Crystal; Symmetry; Case; Method; Remark; Result
In4CuO7; #12; -; HSE06 hybrid DFT; -; DOS within ~0.4 eV of EF 0.066 states/eV per atom
C6H14Cl4CoAs2; #14; -; r2SCAN+rVV10; -; magnetic moment 0.11 Bohr magnetons per atom
Ta5Rh; Cmmm; -; BEEF-vdW; -; volume 17.5 Å³ per atom
Cu2GeSTe2; Imm2; +0.75% shear strain between [100] and [010]; r2SCAN+SOC; -; DOS within ~0.2 eV of EF 0.233 states/eV per atom
In2GaPBi2; #119; -; DFT-LDA; doubtful: it includes the strain energy of another functional's geometry; formation energy 0.00 eV per atom
Fe2BC3; #42; cell parameters taken from Ru2BC3; DFT (PBEsol); -; magnetic moment 0.79 Bohr magnetons per atom
HfTa3Mo4; #123; -; PET-OMat-S (machine-learned potential); -; volume 17.2 Å³ per atom
PtV2Se6; #12; in the ferromagnetic phase; r2SCAN+D3(BJ); -; formation energy -0.68 eV per atom
IrCo2; Fd-3m; -; r2SCAN meta-GGA; -; bulk modulus B0 265 GPa
Mo2S3; #11; +1.5% [010] uniaxial strain, lateral dimensions fixed; mBEEF; -; DOS within ~0.2 eV of EF 0.408 states/eV per atom
CaNi4O8; R-3m; -; DFT (PBEsol); -; volume 11.7 Å³ per atom
Ti5CoSi2; #115; -; PET-OMat-S (machine-learned potential); -; bulk modulus B0 136 GPa
Na2CdGeSe3Te; #8; -; MACE-MPA-0 (machine-learned potential); -; "Hill shear modulus 7.29 GPa; Young's modulus E in the Hill approximation 19.42 GPa; Hill-averaged Poisson ratio 0.332; aggregate compressional wave velocity VP 2.623 km s⁻¹; polycrystalline shear wave velocity 1.315 km s⁻¹; Debye temperature ΘD from the average sound velocity 142.4 K"
USn; R-3m; -; PBEsol+SOC; -; "DOS within ~0.2 eV of EF 2.370 states/eV per atom; max. atomic spin moment ms 1.705 Bohr magnetons; maximum on-site orbital magnetic moment (absolute value) 0.845 Bohr magnetons; structural energy difference relative to the P4/mmm form -5.23 meV per atom"
MgScRhPt; #131; -; RPA@r2SCAN; -; energy per atom referenced to the F-43m atomic arrangement 0.716 meV per atom
CaMnRuGe2; #119; UUD spin structure; WC; -; magnetic moment 0.17 Bohr magnetons per atom